a-InGaZnO (In:Ga:Zn = 3:1:1), In atom (neighbours O at 2.10, 2.12, 2.16, 2.16, 2.18 and 2.59 Å; nearest metal Zn at 2.90 Å; 2.96 Å from the defect) at interstitial H (charge +1; as a hydroxyl; nearest metals Ga at 2.4 Å, Zn at 2.4 Å, Zn at 2.7 Å, In at 3.0 Å and In at 3.2 Å) by LAK on r²SCAN geometries (remark: such values missed their lab check, which had only other elements; a learned potential made the glass) -> ¹¹⁵In quadrupole coupling C_Q (eQV_zz/h) 147 MHz, asymmetry parameter η of the electric field gradient tensor 0.43
diffusion of the O interstitial or interstitialcy along the (11-22) twin boundary in WC-type TaN by RPBE (remark: not checked against measurements) -> segregation energy referenced to the identical defect in bulk TaN (negative values favor segregation) -3.63 eV
one excess Ti atom in organosilicate low-k dielectric (SiCOH) with 1/4 of bridges as CH$_{2}$, q = +1, E$_{F}$ = E$_{g}$/2 above the VBM, average of the lowest-energy sites of all cells by r²SCAN+rVV10 on r²SCAN geometries (remark: not checked against measurements; the glass is a bond-switching model) -> incorporation energy with respect to bulk Ti 1.39 eV, solution energy relative to a free titanium atom -3.49 eV
a-InGaZnO (In:Ga:Zn = 2:1:3), Zn atom (bonded to 4 O; 3.69 Å from the defect) at an O vacancy holding one H (charge -1; as H on metal; the missing O was bonded to 1 In and 3 Zn; nearest metals In at 1.6 Å, Zn at 2.0 Å, Zn at 2.0 Å, Zn at 2.2 Å and Zn at 3.1 Å) by LAK on r²SCAN geometries (remark: such values missed their lab check; a learned potential made the glass; it may ionize in a larger cell; metals trap two of the electrons, and in HSE06 such forms are almost never as stable as charge +1) -> ⁶⁷Zn quadrupole coupling C_Q (eQV_zz/h) 12.0 MHz
Zn diffusion along the coincidence interface of Cu(001) with TiN(001), lattices matched 13:9 by surface cells, in-plane rotation 33.7°, TiN lattice strained to fit by 1.5% and 1.5% by DFT-PBEsol (remark: the same calculation in r2SCAN missed its lab check; an idealized interface) -> Q ∥ [110] (incl. any defect formation) 1.00 eV, Q ∥ [-110] (incl. any defect formation) 1.00 eV, activation energy difference relative to bulk diffusion, along the easiest direction -1.01 eV, ΔQ + E$_{seg}$ for the direction of lowest activation energy, with ΔQ = Q$_{gb}$ − Q$_{bulk}$ -1.14 eV
ZrO$_{2}$ (polar orthorhombic, No. 29) doped with Y and Mo on 6.25% and 3.12% of the cation sites respectively, relaxed lattice parameters and positions (zero stress), one Zr$_{29}$Y$_{2}$MoO$_{64}$ SQS, no configurational averaging by r²SCAN+rVV10 (remark: not checked against measurements) -> K$_{VRH}$ 195 GPa, isotropic aggregate shear modulus, (G$_{V}$ + G$_{R}$)/2 103 GPa
initially clean asymmetric-dimer Ge(100)-p(2×2) with HF added to a coverage of 0.8 × 10¹⁴ cm⁻², recoil ejection of F from the surface, individual trajectory of fluorine recoiling perpendicularly outward from the very top of the slab, initial kinetic energy 5.239 eV, 1 F–Ge bond to the surface, 0 K, 1.28 nm² cell by r²SCAN molecular dynamics -> maximum restoring force F$_{max}$ on F 3.09 eV/Å, fluorine height increase Δh at peak force 0.45 Å, ejection angle from the surface normal as the F clears the surface 14 degrees, in-plane E$_{k}$ of the F recoil as it escapes the surface 0.05 eV, slab kinetic energy as the F atom clears the surface 0.10 eV, maximum substrate atom displacement at the moment of F escape 0.31 Å
chlorinated α-Al2O3(0001), with 5.1 terminal Cl and 5.1 bridging OH per nm², reaction O-H* + ZrCl4 → O-ZrCl3* + HCl (first ligand exchange), 1.37 nm² cell by transition-state theory on rev-vdW-DF2//r²SCAN+rVV10 (remark: r2SCAN+rVV10 missed its lab check on barriers) -> lg(r/s⁻¹) per vacant site for reaction from the gas phase at 100 °C and 1 Torr -20.6, lg(r/s⁻¹) per vacant site for reaction from the gas phase at 200 °C and 1 Torr -16.2, lg(r/s⁻¹) per vacant site for reaction from the gas phase at 300 °C and 1 Torr -13.3, lg(r/s⁻¹) per vacant site for reaction from the gas phase at 400 °C and 1 Torr -11.2, log10(k/s⁻¹) from the adsorbed state at 100 °C -12.2, log10(k/s⁻¹) from the adsorbed state at 200 °C -7.0